crystal	symmetry	system	experimental value	theory	remark	electron work function [eV]
NbZr₂Se₆	#12	2D sheet, 2 layers	-	r2SCAN+D3(BJ)	-	5.24
Pt2AgZn2	P4/mbm	(100) surface, 3.7 Å film	-	HSE	doubtful: the k-mesh, or the interpolation on it, may be too coarse	4.71
GaAuBa	#198	(001) surface plane, 6.9 Å film	-	r2SCAN+SOC	-	2.82
TaB2	I41/amd	(100) surface, 7.9 Å film	TaB2 (P6/mmm): work function = 4.09 eV (298 K)	HSE	-	5.07
GaZn₂Y₃	-	(110) surface slab, about 8 Å thick, with Al for the outermost Ga	-	DFT-LDA	-	3.87
Co₂NiGe₂	#187	(112̄0) surface plane, 3.9 Å film	-	GGA-PBEsol	not the ground state	4.77
Ga₂Mg	-	(0001) surface slab, about 10 Å thick, with In for the outermost Ga	-	TASK	doubtful	4.10
HfNbCSn	#186	(101̄0) surface plane, 8.4 Å film	-	GGA-PBEsol	-	3.83
Ag₂Au₃	#139	(110) surface plane, 6.1 Å film	-	HSE	-	4.65
AlAuNb₄C₂	#187	(112̄0) surface plane, 7.8 Å film	-	BEEF-vdW	-	3.96
La₂Sb	#62	(001) surface plane, 21.0 Å film	-	GGA-PBEsol	-	2.86
ZrTiCrN₃	#107	(110) surface plane, 8.7 Å film	-	HSE12	doubtful: this k-mesh is coarse for a metal	2.40
Sc2S	P63/mmc	(10-10) surface, 11.9 Å film	-	r²SCAN	-	2.86
SnNi₂Y₂	-	(010) surface slab, about 11 Å thick, with Pt for the outermost Ni	-	GGA-PBEsol	-	4.09
RhNi5Cu6	P2/m	(001) surface, 12.3 Å film	-	GGA-PBEsol	-	5.10
LiMgPtSb	F-43m	(110) surface, 9.1 Å film	-	rMS-RPBEl	-	2.41
Au₅Co	-	(101) surface slab, about 11 Å thick ({331} on the underlying cubic axes)	-	r²SCAN	-	5.02
AuRhNb	#107	(110) surface plane, 4.7 Å film	-	r2SCAN+SOC	-	4.74
Ga₂Co	#70	(010) surface plane, 4.3 Å film	-	optPBE-vdW	-	4.62
Nb₃Ti₃GeSi₂	#189	(101̄0) surface plane, 5.9 Å film	-	rev-vdW-DF2	-	4.14
Nb4V2Mo3	P-3m1	(10-10) surface, 11.6 Å film	-	r²SCAN	-	3.86
AlCa₂F₈	-	(100) surface slab, about 13 Å thick (on the ordered crystal's own axes), with Sr for the outermost Ca	-	SG4	-	6.56
BiSc₅Se₄	#71	(100) surface plane, 7.8 Å film	-	HSE	-	3.33
AlPd₂Sr	#59	(100) surface plane, 8.6 Å film	-	HSE	-	3.37